crystal  symmetry  system  method  remark  result
NbSSe  Pm, monoclinic  neutral H at an interstitial site, 36-atom cell  r2SCAN+D3(BJ)  -  DOS near E_F (about ±0.4 eV) 0.518 states/eV per atom
W2RuIrO8  Cmm2, orthorhombic  neutral vacant O site (site 1 of 4), 24-atom cell  DFT-PBE  doubtful  DOS near E_F (about ±0.4 eV) 0.378 states/eV per atom
TaSi4C5  Imm2, orthorhombic  -  DFT-PBE  -  DOS near E_F (about ±0.4 eV) 0.207 states/eV per atom
NiAl2  P-3m1, trigonal  neutral vacant Al site, 27-atom cell  DFT (LDA)  -  DOS near E_F (about ±0.4 eV) 0.463 states/eV per atom
MgSnSb2  R3m, rhombohedral  -  DFT (r2SCAN)  -  DOS near E_F (about ±0.4 eV) 0.158 states/eV per atom
Ba2TiRuO6  P4/mmm  -  DFT-PBE  doubtful  DOS near E_F (about ±0.4 eV) 0.361 states/eV per atom; highest spin moment of any atom 0.472 μ_B
NiSbSe4  P2/m, monoclinic  -  DFT-PBE  -  DOS near E_F (about ±0.4 eV) 0.475 states/eV per atom
rock-salt cadmium selenide  -  -  DFT-PBEsol  doubtful  DOS near E_F (about ±0.4 eV) 0.158 states/eV per atom
rutile VO2  P42/mnm  under +1.6% of biaxial strain in the (001) plane  DFT-PBEsol  -  DOS near E_F (about ±0.4 eV) 0.544 states/eV per atom; spin polarisation in the vicinity of the Fermi level 65.77 %; highest spin moment of any atom 0.992 μ_B
WTaS3Se  P3m1, trigonal  neutral vacant W site, 24-atom cell  r2SCAN+rVV10  -  DOS near E_F (about ±0.4 eV) 0.577 states/eV per atom
BaFe2Se3  Cmcm, orthorhombic  -  DFT-PBE  -  DOS near E_F (about ±0.4 eV) 0.670 states/eV per atom
LaYRh6B2  P4/mmm, tetragonal  -  r2SCAN+rVV10  doubtful  DOS near E_F (about ±0.4 eV) 0.531 states/eV per atom
Mn2CoNiSb2  R3m, rhombohedral  substitutional Bi impurity at the Sb site (next to 3 Co and 1 Ni), 1 in 8  DFT-PBEsol  -  DOS near E_F (about ±0.4 eV) 0.416 states/eV per atom; spin polarisation in the vicinity of the Fermi level 75.53 %; net spin magnetisation per cell 28 μ_B; highest spin moment of any atom 3.429 μ_B
TaSiC2  P63mc, hexagonal  neutral Si antisite on the Ta site, 32-atom cell  DFT-PBE  -  DOS near E_F (about ±0.4 eV) 0.324 states/eV per atom
MgYAg  P31m, trigonal  -  DFT-PBEsol  -  DOS near E_F (about ±0.4 eV) 0.850 states/eV per atom
MoGeSi  Pmn21  neutral Ge vacancy (10-fold site), 24-atom cell  DFT-PBE  -  DOS near E_F (about ±0.4 eV) 0.396 states/eV per atom
TaVB4  Immm, orthorhombic  -  rSCAN  -  DOS near E_F (about ±0.4 eV) 0.368 states/eV per atom
TaPbS2  P63/mmc, hexagonal  neutral Ta antisite on the Pb site, 32-atom cell  DFT-PBEsol  -  DOS near E_F (about ±0.4 eV) 0.442 states/eV per atom
Mo  Im-3m  -  DFT (r2SCAN)  -  DOS near E_F (about ±0.4 eV) 0.575 states/eV per atom
hexagonal Pd2Ge  P-62m  -  DFT (r2SCAN)  -  DOS near E_F (about ±0.4 eV) 0.226 states/eV per atom
MoCoNiSi3  R3m  -  DFT-PBE  doubtful: the average over energy may be far from the value at the Fermi level itself, and can even change the other way  DOS near E_F (about ±0.4 eV) 0.534 states/eV per atom
W3AlC2  P63/mmc  -  DFT-PBEsol  -  DOS near E_F (about ±0.4 eV) 0.635 states/eV per atom
Hf8Al3Ge  P422  Ga substituting for Al (site 2 of 3), 1 in 6  revPBE  -  DOS near E_F (about ±0.4 eV) 0.808 states/eV per atom
Pt5Au3  I4/mmm  -  AM05  -  DOS near E_F (about ±0.4 eV) 0.926 states/eV per atom
IrCoAl2  P4/mmm  -  DFT-PBEsol  -  DOS near E_F (about ±0.4 eV) 0.330 states/eV per atom; spin polarisation in the vicinity of the Fermi level 9.59 %; highest spin moment of any atom 0.200 μ_B
ordered Hf0.75Ti1.25N  Amm2, orthorhombic  -  DFT (r2SCAN)  -  DOS near E_F (about ±0.4 eV) 0.437 states/eV per atom
TiWSi4  F222, orthorhombic  -  optB86b-vdW  -  DOS near E_F (about ±0.4 eV) 0.350 states/eV per atom
MnCoNi6  P4/mmm, tetragonal  neutral vacant Ni site (next to 4 Co and 8 Ni), 32-atom cell  DFT-PBEsol  -  DOS near E_F (about ±0.4 eV) 1.206 states/eV per atom; spin polarisation in the vicinity of the Fermi level -43.17 %; net spin magnetisation per cell 34.66 μ_B; highest spin moment of any atom 3.255 μ_B
KTiSn2O6  Amm2, orthorhombic  -  DFT (r2SCAN)  -  DOS near E_F (about ±0.4 eV) 0.174 states/eV per atom
cubic LuCu5  -  substitutional Pt impurity at the Cu site (6-fold site), 1 in 20  DFT (r2SCAN)  -  DOS near E_F (about ±0.4 eV) 0.444 states/eV per atom
B1 indium nitride  -  substitutional O impurity at the N site, 6.25% O  DFT-PBE  -  DOS near E_F (about ±0.4 eV) 0.055 states/eV per atom
fcc Ir  Fm-3m  neutral Ir interstitial, 27-atom cell  DFT (r2SCAN)  -  DOS near E_F (about ±0.4 eV) 0.879 states/eV per atom